DFT results

When the (010) surface of Ti2PtAl3 (space group Cmmm) (12.0 Å film) is calculated with PBEsol+DMFT, the largest lasting moment of a d shell in the paramagnet is 0.530 μB, the largest instantaneous moment of a d shell is 1.732 μB and the mass enhancement of the quasiparticles is 1.358.

When a Zn dopant on a Ga site in Ga$_6$RuSr$_2$ (space group P$\bar{3}$) (on 1 of 18 sublattice sites) is calculated with PBEsol+DMFT, the largest lasting moment of a d shell in the paramagnet is 0.113 μB and the largest instantaneous moment of a d shell is 1.463 μB.

We ran PBEsol+DMFT on Ni$_3$Pt$_2$ (space group I4/mmm) and found that its largest lasting moment of a d shell in the paramagnet is 0.451 μB and its largest instantaneous moment of a d shell is 1.060 μB.

We ran PBEsol+DMFT on RuBa$_2$NaO$_6$ (space group Fm$\bar{3}$m) and found that its largest lasting moment of a d shell in the paramagnet is 0.496 μB, its largest instantaneous moment of a d shell is 1.748 μB and its mass enhancement of the quasiparticles is 1.278.

When the (0001) surface of Pd3Te2 (space group R32) (7.9 Å film) is calculated with PBEsol+DMFT, the largest lasting moment of a d shell in the paramagnet is 0.049 μB, the largest instantaneous moment of a d shell is 0.746 μB and the mass enhancement of the quasiparticles is 1.045.

When a neutral vacant Te site (site 1 of 2) in CuBa$_2$TeO$_6$ (space group C2/m) (supercell size: 40 atoms) is calculated with PBEsol+DMFT, the largest lasting moment of a d shell in the paramagnet is 0.920 μB and the largest instantaneous moment of a d shell is 0.970 μB.

When an Al dopant on a Ni site in nickel tantalate (space group P4$_2$/mnm) (on 1 of 4 sublattice sites) is calculated with PBEsol+DMFT, the largest lasting moment of a d shell in the paramagnet is 1.856 μB and the largest instantaneous moment of a d shell is 1.903 μB.

We ran PBEsol+DMFT on the (010) surface of Cu$_2$La$_2$O$_5$ (space group Pbam) (10.4 Å thick film) and found that its largest lasting moment of a d shell in the paramagnet is 0.411 μB, its largest instantaneous moment of a d shell is 0.913 μB and its mass enhancement of the quasiparticles is 1.905.

When NiV$_2$Ta$_3$ (space group Cmmm) is calculated with PBEsol+DMFT, the largest lasting moment of a d shell in the paramagnet is 0.347 μB, the largest instantaneous moment of a d shell is 1.838 μB and the mass enhancement of the quasiparticles is 1.236.

We ran PBEsol+DMFT on the (0001) surface of MnSr$_3$N$_3$ (space group P6$_3$/m) (13.0 Å thick film) and found that its largest lasting moment of a d shell in the paramagnet is 1.960 μB and its largest instantaneous moment of a d shell is 2.426 μB.

We ran PBEsol+DMFT on P substituting for S in CrNi3S4 (space group P-43m) (1 in 16) and found that its largest lasting moment of a d shell in the paramagnet is 0.187 μB and its largest instantaneous moment of a d shell is 1.914 μB.

When S substituting for O (2-fold site) in Ni2V2O7 (space group C2/m) (1 in 21) is calculated with PBEsol+DMFT, the largest lasting moment of a d shell in the paramagnet is 1.871 μB and the largest instantaneous moment of a d shell is 1.913 μB.

We ran PBEsol+DMFT on a (10-10) slab of hexagonal Al3 Ge2 Mn1 Y3 (space group P-62m, hexagonal) (6.0 Å slab) (remark: not the ground state) and found that its largest lasting moment of a d shell in the paramagnet is 2.876 μB and its largest instantaneous moment of a d shell is 3.165 μB.

When the (110) surface of Sc2RuIr (space group Fm-3m) (4.5 Å film) is calculated with PBEsol+DMFT, the largest lasting moment of a d shell in the paramagnet is 0.242 μB, the largest instantaneous moment of a d shell is 1.466 μB and the mass enhancement of the quasiparticles is 1.157.

We ran PBEsol+DMFT on the (0001) surface of Fe$_3$As (space group P6$_3$/mmc) (4.2 Å thick film) and found that its largest lasting moment of a d shell in the paramagnet is 2.253 μB and its largest instantaneous moment of a d shell is 2.599 μB.

We ran PBEsol+DMFT on a neutral interstitial Cu atom in CoCr$_4$InSe$_8$ (space group F$\bar{4}$3m) (supercell size: 28 atoms) and found that its largest lasting moment of a d shell in the paramagnet is 3.354 μB and its largest instantaneous moment of a d shell is 3.572 μB.

When an Ag dopant on a Ru site in AlCuCoRu (space group F$\bar{4}$3m) (on 1 of 8 sublattice sites) is calculated with PBEsol+DMFT, the largest lasting moment of a d shell in the paramagnet is 0.620 μB and the largest instantaneous moment of a d shell is 1.506 μB.

When Ba substituting for La in LaNiO2 (space group P4/mmm) (1 in 8) is calculated with PBEsol+DMFT, the largest lasting moment of a d shell in the paramagnet is 0.626 μB and the largest instantaneous moment of a d shell is 1.066 μB.

When a 2D sheet of Cr$_3$TiTe$_8$ (space group R$\bar{3}$m) (1-layer-thick film) is calculated with PBEsol+DMFT, the largest lasting moment of a d shell in the paramagnet is 3.121 μB and the largest instantaneous moment of a d shell is 3.386 μB.

We ran PBEsol+DMFT on a slab cut parallel to the (100) plane of Ni$_3$Rh (film thickness ca. 8 Å, {0001} surface in the underlying hexagonal setting) and found that its largest lasting moment of a d shell in the paramagnet is 0.461 μB, its largest instantaneous moment of a d shell is 1.236 μB and its mass enhancement of the quasiparticles is 2.060.

We ran PBEsol+DMFT on Bi substituting for Sn in MnSn2SbO8 (space group Cmmm) (1 in 4) and found that its largest lasting moment of a d shell in the paramagnet is 3.953 μB and its largest instantaneous moment of a d shell is 4.035 μB.

We ran PBEsol+DMFT on InZnCo$_2$Ir$_2$Hf$_2$ (space group P$\bar{4}$m2) and found that its largest lasting moment of a d shell in the paramagnet is 0.493 μB, its largest instantaneous moment of a d shell is 1.467 μB and its mass enhancement of the quasiparticles is 1.747.

When a Sb dopant on a Se site (5-fold site) in manganese selenide (space group Amm2) (on 1 of 12 sublattice sites) is calculated with PBEsol+DMFT, the largest lasting moment of a d shell in the paramagnet is 4.773 μB and the largest instantaneous moment of a d shell is 4.797 μB.

When L21 FeCo$_2$Si is calculated with PBEsol+DMFT, the largest lasting moment of a d shell in the paramagnet is 2.482 μB and the largest instantaneous moment of a d shell is 2.696 μB.

When VBaS$_2$O$_8$ (space group R$\bar{3}$) is calculated with PBEsol+DMFT, the largest lasting moment of a d shell in the paramagnet is 2.960 μB and the largest instantaneous moment of a d shell is 3.012 μB.

We ran PBEsol+DMFT on a Br dopant on a Cl site in cubic perovskite thallium manganese chloride (on 1 of 18 sublattice sites) and found that its largest lasting moment of a d shell in the paramagnet is 4.857 μB and its largest instantaneous moment of a d shell is 4.871 μB.

We ran PBEsol+DMFT on chromium monocarbide (space group Cmcm) and found that its largest lasting moment of a d shell in the paramagnet is 0.137 μB, its largest instantaneous moment of a d shell is 1.834 μB and its mass enhancement of the quasiparticles is 1.188.

We ran PBEsol+DMFT on a neutral vacant Ta site in Fe$_4$TaHf (space group F$\bar{4}$3m) (supercell size: 24 atoms) and found that its largest lasting moment of a d shell in the paramagnet is 0.976 μB and its largest instantaneous moment of a d shell is 2.042 μB.

When MnLiTl$_2$H$_6$ (space group P$\bar{3}$m1) is calculated with PBEsol+DMFT, the largest lasting moment of a d shell in the paramagnet is 2.242 μB and the largest instantaneous moment of a d shell is 2.570 μB.

We ran PBEsol+DMFT on the (100) surface of GaNiPdMn (space group I$\bar{4}$m2) (9.5 Å thick film) and found that its largest lasting moment of a d shell in the paramagnet is 4.014 μB and its largest instantaneous moment of a d shell is 4.079 μB.

When a Mn dopant on a Cr site (site 2 of 2) in Cr$_2$YSrO$_8$ (space group I$\bar{4}$m2) (on 1 of 6 sublattice sites) is calculated with PBEsol+DMFT, the largest lasting moment of a d shell in the paramagnet is 1.802 μB and the largest instantaneous moment of a d shell is 2.299 μB.

When a slab cut parallel to the (110) plane of CoRh (film thickness ~9 Å, {100}-oriented with respect to the parent cubic axes, Al in place of the outermost Co) is calculated with PBEsol+DMFT, the largest lasting moment of a d shell in the paramagnet is 0.890 μB, the largest instantaneous moment of a d shell is 1.691 μB and the mass enhancement of the quasiparticles is 1.821.